First-principles data

Ag2Ga3Sn (space group C2/m, No. 12) | optB88-vdW | density of states within about 0.2 eV of the Fermi level 0.406 states/eV per atom
ScHfAu4 (space group C2/m, No. 12), +1.5% shear strain between [001] and [010] | AM05 | density of states within about 0.2 eV of the Fermi level 0.227 states/eV per atom
Ru3Ir4Co (space group Amm2, No. 38), +1.5% uniaxial strain along [100] | r²SCAN | density of states within about 0.2 eV of the Fermi level 1.056 states/eV per atom | energy relative to the unstrained cell 4.123 meV/atom | uniaxial stress, positive in tension 6.181 GPa
Co2Ag3Al2 (space group C2/m, No. 12) | v2-sregTM | density of states within about 0.2 eV of the Fermi level 0.575 states/eV per atom
PtIn3 (space group I4/mmm, No. 139) | r²SCAN | density of states within about 0.2 eV of the Fermi level 0.407 states/eV per atom | mean Fermi velocity 9.798 10⁵ m/s
YLuBi2 (space group P4/mmm) | r²SCAN | density of states within about 0.2 eV of the Fermi level 0.101 states/eV per atom | shear modulus (Hill average) 37.58 GPa | Young's modulus (Hill average) 93.12 GPa | elastic constant C11 107.2 GPa | elastic constant C12 52.44 GPa | elastic constant C13 18.56 GPa
Al2Ga2N3As (space group P3m1), -1.2% uniaxial strain along [0001] | GGA-PBEsol | density of states within about 0.2 eV of the Fermi level 0.152 states/eV per atom | energy relative to the unstrained cell 1.490 meV/atom | uniaxial stress, positive in tension -2.773 GPa
Zn2InSb2 (space group I4/mmm, No. 139), -1.2% biaxial strain in the (110) plane | r2SCAN+SOC | density of states within about 0.2 eV of the Fermi level 0.323 states/eV per atom | energy relative to the unstrained cell 0.364 meV/atom | mean in-plane stress, positive in tension -0.222 GPa
RuB (space group P-6m2), +1.6% uniaxial strain along [11-20] | HSE | density of states within about 0.2 eV of the Fermi level 0.195 states/eV per atom | mean Fermi velocity 9.343 10⁵ m/s
Ti3MoAl2 (space group P-3m1, No. 164), -1.5% uniaxial strain along [0001] | r2SCAN+rVV10 (remark: doubtful: the average over energy may be far from the value at the Fermi level itself, and can even change the other way) | density of states within about 0.2 eV of the Fermi level 0.395 states/eV per atom
AgAu2InBi2 (space group P-4m2), on the lattice of AgAu2InSb2 | DFT-LDA | density of states within about 0.2 eV of the Fermi level 0.367 states/eV per atom
Fe3Ge2 (space group R-3m, No. 166), spins 120° order | DFT-LDA | density of states within about 0.2 eV of the Fermi level 1.484 states/eV per atom | largest spin moment on one atom 0.957 μB | energy relative to the parallel start 142.5 meV per Fe atom
V5Al2C3 (space group R-3m), +4.5% shear strain between [1-100] and [11-20] | DFT-LDA | density of states within about 0.2 eV of the Fermi level 0.521 states/eV per atom
Ca2In (space group Cmc21) | BEEF-vdW (remark: doubtful) | density of states within about 0.2 eV of the Fermi level 0.604 states/eV per atom
RhNi (space group I41/amd) | DFT-LDA | density of states within about 0.2 eV of the Fermi level 1.643 states/eV per atom | mean Fermi velocity 2.542 10⁵ m/s
TiNi6Pb (space group P4/mmm, No. 123), on the lattice of TiNi6Ge | r²SCAN | density of states within about 0.2 eV of the Fermi level 0.369 states/eV per atom | shear modulus (Hill average) 115.9 GPa | Young's modulus (Hill average) 306.7 GPa | elastic constant C11 398.8 GPa | elastic constant C12 237.7 GPa | elastic constant C13 238.5 GPa
TaRuGe (space group P-6m2, No. 187) | MS-B86bl | density of states within about 0.2 eV of the Fermi level 0.464 states/eV per atom | mean Fermi velocity 6.226 10⁵ m/s
Ge4Se5S (space group C2/m, No. 12) | r2SCAN-L | density of states within about 0.2 eV of the Fermi level 0.307 states/eV per atom
Sn2PtSe6 (space group C2/m), -2% biaxial strain in the (001) plane | rev-vdW-DF2 | density of states within about 0.2 eV of the Fermi level 0.056 states/eV per atom | energy relative to the unstrained cell 4.611 meV/atom | mean in-plane stress, positive in tension -1.524 GPa
CaIn2Sb (space group P4/mmm, No. 123), at 4.5 GPa | HISS | density of states within about 0.2 eV of the Fermi level 0.403 states/eV per atom
NiRu3Co2 (space group Amm2, No. 38), +3% biaxial strain in the (100) plane | GGA-PBEsol | density of states within about 0.2 eV of the Fermi level 1.285 states/eV per atom | spin polarisation near the Fermi level -7.29 % | largest spin moment on one atom 1.232 μB | energy relative to the unstrained cell 32.67 meV/atom | mean in-plane stress, positive in tension 13.79 GPa
W2Ru5Ni (space group Amm2, No. 38), +2% biaxial strain in the (001) plane, other dimensions held | r2SCAN+SOC (remark: doubtful: the average over energy may be far from the value at the Fermi level itself, and can even change the other way) | density of states within about 0.2 eV of the Fermi level 0.692 states/eV per atom
Ca2Ni2O5 (space group P4/mmm, No. 123), +2.4% biaxial strain in the (110) plane | AM05 | density of states within about 0.2 eV of the Fermi level 0.675 states/eV per atom
LuAlC (space group Cmcm, No. 63) | HSE | density of states within about 0.2 eV of the Fermi level 0.079 states/eV per atom